First-principles data

rev-vdW-DF2 predicts that the band of the O-H stretch of hydrogen-bonded OH bonded to Si (one mode per cell) at the reacting site after the step O-HfBr3* + NH3 → O-HfBr2(NH2)* + HBr (earlier: HfBr4 binds at O-H and loses Br as HBr) on SiO₂(101) (α-cristobalite, 4.9 single silanols/nm²) (1.6 nm² cell) (remark: such values missed their lab check in r2SCAN+rVV10; the product may have lower forms) has a band position (harmonic approximation) of 2980 cm⁻¹.